DFT results

## baddeleyite (ZrO₂), Tc dopant on a Zr site, charge 0, spin 3/2, about C1 symmetry, nucleus: O with 1 Tc at 1.97 Å and 2 Zr at 2.09 to 2.11 Å, 1.97 Å from the atom with the most spin
DD-PBE0 on HSE06 geometries results
isotropic ¹⁷O hyperfine coupling a: -1.17 MHz
axial ¹⁷O hyperfine coupling b (A∥ = a + 2b): 2.92 MHz
quadrupole coupling eQVzz/h of ¹⁷O: -3.08 MHz
net spin on the atom (in its Voronoi cell): 0.076 electrons

## ferroelectric orthorhombic HfO₂, vacancy–Y defect pair (Va_{O}–Y_{Hf}), charge 0, spin 1/2, on the O site with 3 Hf at a mean 2.10 Å, about C1 symmetry, nucleus: O with 4 Hf at 2.04 to 2.25 Å, 5.46 Å from the atom with the most spin
PBEsol on HSE06 geometries results
remark: the electron may be partly the host's own
isotropic ¹⁷O hyperfine coupling a: -9.82 MHz
axial ¹⁷O hyperfine coupling b (A∥ = a + 2b): -1.61 MHz
quadrupole coupling eQVzz/h of ¹⁷O: -1.07 MHz
net spin on the atom (in its Voronoi cell): 0.011 electrons

## sapphire (Al₂O₃), O–La defect pair (Oᵢ–La_{Al}), charge +1, spin 1/2, about C1 symmetry, nucleus: O with 4 Al at 1.86 to 2.02 Å, 2.34 Å from the atom with the most spin
HSE06 results
isotropic ¹⁷O hyperfine coupling a: -20.9 MHz
axial ¹⁷O hyperfine coupling b (A∥ = a + 2b): -15.8 MHz
quadrupole coupling eQVzz/h of ¹⁷O: 1.92 MHz
field-gradient asymmetry η: 0.40
net spin on the atom (in its Voronoi cell): 0.089 electrons
net s spin on the atom (in its PAW sphere): 0.003 electrons